Calculated properties

When the (001) surface of orthorhombic ZnInGaO<sub>4</sub> (zinc indium gallium oxide) (space group Cmcm) (terminated by half a layer of InO<sub>2</sub> over ZnGaO<sub>2</sub>) is calculated with r2SCAN meta-GGA, the isotropic part of the surface stress tensor (positive for tension) is 0.0 N/m.
We ran HSE06 hybrid DFT on a vacancy on the Cd sublattice (VCd) in tetragonal MgHg<sub>2</sub>Cd<sub>2</sub>Te<sub>5</sub> (magnesium mercury cadmium telluride) (space group I-4m2) (remark: further charges may be stable) and found that its (2-/2+) charge transition level above the VBM is 0.34 eV and its (2-/2+) charge transition level below the CBM is 0.71 eV.
We ran HSE06 hybrid DFT on a random alloy of Mo0.881Cr0.119Si2 (space group P6222) and found that its calculated smallest direct gap is 1.18 eV and its calculated band-gap bowing is -0.38 eV.
When Cu(OH)F (space group P21/c) is calculated with r2SCAN+rVV10, the exfoliation energy (E<sub>exf</sub>) is 59.9 meV/Å², the exfoliation energy per atom is 125 meV per atom, the ionization potential (IP) of the isolated layer is 5.49 eV and the single-layer electron affinity is 4.20 eV.
We ran r2SCAN+U on the (10-14) surface of rhombohedral NiPtF<sub>6</sub> (nickel platinum fluoride) (space group R-3) (terminated by half a layer of F over half a layer of F and NiPtF<sub>2</sub>) and found that its surface energy is 0.9 J m⁻².
We ran r2SCAN meta-GGA on a dilute Co impurity in rhombohedral SrRuO<sub>3</sub> (strontium ruthenium oxide) (space group R-3c) (remark: it replaces Ru) and found that its solution energy at the solubility limit is -0.18 eV, its misfit volume ΔV is -0.9 Å³ per solute atom and its impurity magnetic moment is 2.6 Bohr magnetons.
We ran r2SCAN+rVV10 on triclinic Hg<sub>2</sub>SbF<sub>5</sub> (space group P1) and found that its calculated lowest direct energy gap with spin–orbit effects is 2.54 eV.
We ran r2SCAN meta-GGA on the (01-15) surface of rhombohedral SrCa<sub>2</sub>V<sub>2</sub>O<sub>8</sub> (strontium calcium vanadium oxide) (space group R-3) (terminated by O over O and O, from the bulk band edges) and found that its electron affinity is 3.5 eV.
When a self-trapped hole in Be2Sn2As3P (space group C2) is calculated with r2SCAN meta-GGA (remark: no self-trapped carrier was found), the E<sub>ST</sub> is 0.00 eV.
When Br replacing Se (BrSe) in monoclinic CuAuSe<sub>4</sub> (copper gold selenide) (space group P2<sub>1</sub>/m) (reduced coordinates (0.65, 0.25, 0.07), position 2e) is calculated with r2SCAN with HSE06 band edges (remark: further charges may be stable), the (0/+) charge transition level above the VBM is 0.47 eV and the (0/+) charge transition level below the CBM is 0.02 eV.
When the (101) surface of In3AlSb4 (space group I-42m) (ending in Sb over In, from the bulk band edges) is calculated with r2SCAN+rVV10, the electron affinity is 4.1 eV.
When the (10-10) surface of trigonal SnNiTeO<sub>6</sub> (space group P-31c) (terminated by NiO<sub>2</sub> (out of NiTeO<sub>4</sub>) over TeO<sub>2</sub> (out of NiTeO<sub>4</sub>) and Sn<sub>2</sub>O<sub>4</sub>, from the bulk band edges) is calculated with r2SCAN+U, the ionisation energy is 7.6 eV.
When Li on Cd's site in CdGaSbSe (space group R3m) is calculated with HSE06 hybrid DFT, the (-/0) charge transition level above the VBM is 0.03 eV and the (-/0) charge transition level below the CBM is 0.94 eV.
We ran r2SCAN meta-GGA on Sr6Cr2RuO12 (space group C2/m) and found that its minimum chromium–oxygen bond distance d<sub>min</sub> is 1.89 Å, its minimum ruthenium–oxygen bond distance d<sub>min</sub> is 1.93 Å and its minimum strontium–oxygen bond distance d<sub>min</sub> is 2.46 Å.
When monoclinic ZnSbO<sub>2</sub>Cl (space group P2<sub>1</sub>/m) is calculated with r2SCAN+rVV10, the E above hull is 14 meV per atom, the cohesive energy per atom is 3.79 eV atom⁻¹, the crystal density is 5.24 g/cc and the formation enthalpy with spin-orbit coupling is -1.487 eV atom⁻¹.
We ran r2SCAN meta-GGA on the (001) surface of YAg3P2S8 (space group C2/c) (ending in P over 2 S and S, from the bulk band edges) and found that its ionisation energy is 5.6 eV.